| Formula | Case | Method | Remark | Quadrupole coupling C_Q of ¹¹⁵In [MHz] | Field-gradient asymmetry η |
|---|---|---|---|---|---|
| amorphous InGaZnO4 | In atom (bonded to 5 O; 2.11 Å from the defect) at an O vacancy (charge +2; the missing O was bonded to 2 In and 1 Zn; nearest metals In at 2.0 Å, In at 2.1 Å, Zn at 2.8 Å, Zn at 3.5 Å and Ga at 3.6 Å) | r²SCAN | such values missed their lab check, which had only other elements; a learned potential made the glass; includes a lasting rearrangement of the glass | 266 | 0.43 |